Simulation summary

Si0.5Ge0.5(100) (2×1) reconstruction with one Cl on each atom of the dimers, etch step (*Ge)2(*GeCl)SiCl + Cl(g) → (*Ge)(*GeCl)SiCl2 + *Ge• (Cl• breaking the Si-Ge back bond, from the Si side), 1.22 nm² cell, Si site starting with one 2.04 Å bond to Cl and 2.38, 2.39 and 2.46 Å bonds to Ge by r2SCAN+rVV10 (remark: not checked against measurements; a structure isn't fully relaxed; its electronic state is in doubt; one random arrangement of the alloy; without the halogen atom's spin-orbit coupling) → reaction energy with the separated reactants as the zero of energy -1.67 eV
the reaction Ni(CH2CHCH2)(Cp)* → Ni(cyclo[CCHCHCHCH])(CH2CHCH2)* + H* on Ni/Si-terminated NiSi(111) precovered with 3.5 CH3 per nm², 1.16 nm² cell by r2SCAN+rVV10//rev-vdW-DF2 (remark: the same calculation in rev-vdW-DF2 missed its lab check on clean surfaces' barriers; the barrier may be far too high, as the path may not begin at the reactant's lowest pose; the layer rearranges into a higher form than its reference, and a lower one may exist) → apparent activation barrier, referenced to the gas-phase reactant -0.05 eV